Calculated properties

We ran r2SCAN ΔSCF on r2SCAN+rVV10 geometries on a C atom (in C2H6Si; bonded to 3 H and Si) of the adsorbed product of the step SiMe3* → SiMe2* + Me* (earlier: SiMe3(NMe2) dissociates at its bond to NMe2) on Mo(110) (clean surface) (adsorbed at an areal density of 0.89/nm²) (remark: its lab check passed, but had no case like this; the product may have lower forms) and found that its core-level C 1s binding energy (from the Fermi level, calibrated to one measured line) is 283.94 eV.
We ran PBEsol ΔSCF on r2SCAN+rVV10 geometries on a C atom (bonded to 2 H, O and C; one of 5 alike) of intact adsorbed Ta(OEt)5 on α-cristobalite SiO2(101) with 4.9 single silanols per nm² (coverage 0.61 per nm²) (remark: its lab check passed, but had no case like this) and found that its core-level C 1s binding energy (from the vacuum level of the adsorbate-free surface, calibrated to one measured line) is 291.35 eV.
We ran r2SCAN ΔSCF on r2SCAN+rVV10 geometries on a C atom (in C3H9Si; bonded to 3 H and Si; one of 3 alike) of reacted SiMe3(OH) (split into C3H9Si (on Si) and OH (on Si)) on adsorbate-free Si(100) with buckled Si-Si dimers in a p(2×2) arrangement (adsorbed at an areal density of 0.85/nm²) (remark: its lab check passed, but had no case like this; other products may be lower) and found that its core-level C 1s binding energy (from the vacuum level of the adsorbate-free surface, calibrated to one measured line) is 289.04 eV.
We ran RPBE ΔSCF on r2SCAN+rVV10 geometries on a C atom (in C8H10O2Ru; bonded to 3 H and C; one of 2 alike) of the adsorbed product of the step Ru(dmbd)(CO)3 → Ru(dmbd)(CO)2* + CO* (dmbd = 2,3-dimethylbutadiene) on Ru(0001) with one hcp-bound O atom per four top-layer Ru atoms (2×2 periodicity) (adsorbed at an areal density of 0.99/nm²) (remark: its lab check passed, but had no case like this; the product may have lower forms) and found that its core-level C 1s binding energy (from the Fermi level, calibrated to one measured line) is 284.46 eV.
We ran HSE06 ΔSCF on r2SCAN+rVV10 geometries on a C atom (bonded to H, O and 2 C) of intact adsorbed AlMe2(OiPr) on β-Si3N4 (0001) with surface densities of 6.0 nm⁻² for NH2 and 6.0 nm⁻² for NH (adsorbed at an areal density of 0.67/nm²) (remark: its lab check passed, but had no case like this) and found that its core-level C 1s binding energy (from the vacuum level of the adsorbate-free surface, calibrated to one measured line) is 290.13 eV.
We ran RPBE ΔSCF on r2SCAN+rVV10 geometries on a C atom (bonded to 3 H and C) of intact adsorbed EtOH on pristine TiN(100) (adsorbed at an areal density of 0.86/nm²) (remark: its lab check passed, but had no case like this; the hole is probably overscreened in this small cell) and found that its core-level C 1s binding energy (from the Fermi level, calibrated to one measured line) is 286.33 eV.
When a C atom (bonded to 2 H, O and C; one of 3 alike) of gaseous triethoxyborane (B(OEt)3) (isolated-molecule calculation) is calculated with PBEsol ΔSCF on r2SCAN+rVV10 geometries, the core-level C 1s binding energy (from the vacuum level, calibrated to one measured line) is 292.01 eV and the core-level C 1s binding-energy shift (relative to C bonded to 4 H in gaseous CH4) is 1.17 eV.
We ran PBEsol ΔSCF on r2SCAN+rVV10 geometries on a C atom (bonded to 3 H and Si; one of 2 alike) of intact adsorbed SiMe2(NMe2)2 on fluorinated m-HfO2(-111) at a coverage of 18.3 F atoms nm⁻² (adsorbed at an areal density of 0.76/nm²) (remark: its lab check passed, but had no case like this; the surface is metastable, as it has a lower form; a bond of the surface opens) and found that its core-level C 1s binding energy (from the vacuum level of the adsorbate-free surface, calibrated to one measured line) is 292.06 eV.
We ran r2SCAN ΔSCF on r2SCAN+rVV10 geometries on a C atom (bonded to 2 H and 2 C) of intact adsorbed Si(nPr)Cl3 on amorphous Al2O3 with 7.2 OH groups/nm² (adsorbed at an areal density of 0.90/nm²) (remark: its lab check passed, but had no case like this; one small patch, and a learned potential made the glass; the surface is metastable, as it has a lower form; at best metastable, as a reacted form is lower; a bond of the surface opens) and found that its core-level C 1s binding energy (from the vacuum level of the adsorbate-free surface, calibrated to one measured line) is 290.00 eV.
We ran r2SCAN ΔSCF on r2SCAN+rVV10 geometries on a C atom (in C10H10Ru; bonded to 2 C and Ru, and to Si of the surface) of reacted RuCp2 (rearranged) on pristine (010) facet of Pnma NiSi (smallest lattice constant b) (adsorbed at an areal density of 0.89/nm²) (remark: its lab check passed, but had no case like this; the thin slab distorts; the surface is metastable, as it has a lower form; other products may be lower) and found that its core-level C 1s binding energy (from the Fermi level, calibrated to one measured line) is 284.52 eV.
When a C atom (bonded to O and Co; one of 6 alike) of intact adsorbed dicobalt hexacarbonyl tert-butylacetylene on O-covered Ir(111) (0.25 ML, fcc sites, 2×2) (adsorbed at an areal density of 0.98/nm²) is calculated with r2SCAN ΔSCF on r2SCAN+rVV10 geometries (remark: its lab check passed, but had no case like this; at best metastable, as a reacted form is lower), the core-level C 1s binding energy (from the Fermi level, calibrated to one measured line) is 286.53 eV.
When a C atom (bonded to O and 2 C; one of 6 alike) of gaseous tris(acetylacetonato)indium (In(acac)3) (isolated molecule) is calculated with RPBE ΔSCF on r2SCAN+rVV10 geometries (remark: its lab check passed, but lacked some of these elements), the core-level C 1s binding energy (from the vacuum level, calibrated to one measured line) is 291.99 eV and the core-level C 1s binding-energy shift (relative to C bonded to 4 H in gaseous CH4) is 1.14 eV.
When a C atom (in C2H5S; bonded to 3 H and C) of the adsorbed product of the step EtSH → SEt* + H* (EtSH dissociates at a bond to H) on W(110) (clean surface) (adsorbed at an areal density of 0.88/nm²) is calculated with RPBE ΔSCF on r2SCAN+rVV10 geometries (remark: its lab check passed, but had no case like this; the product may have lower forms), the core-level C 1s binding energy (from the Fermi level, calibrated to one measured line) is 285.09 eV.